Calculated properties

Y2RuF2 (space group I4/mmm) / vdW-DF-C09 (remark: doubtful: it includes the strain energy of another functional's geometry) / ΔH_f: -2.44 eV/atom
Mn3CuFe2Ge6 (space group C2/m) / PBEsol / ΔH_f: -0.14 eV/atom
Fe3Al4 (space group C2/m) / PBEsol / ΔH_f: -0.33 eV/atom
CsKSiH6 (space group F-43m) / r²SCAN / ΔH_f: -0.25 eV/atom
ScTiIrNi (space group F-43m) / HSE06 (remark: doubtful: it includes the strain energy of another functional's geometry) / ΔH_f: -0.76 eV/atom
HgAl2Te2Se2 (space group P1) / SCAN (remark: doubtful: it includes the strain energy of another functional's geometry) / ΔH_f: -0.61 eV/atom
RuPt8 (space group I4/mmm) / r²SCAN / ΔH_f: 0.02 eV/atom
PbTi3O7 (space group P2_1/m) / r²SCAN / ΔH_f: -3.02 eV/atom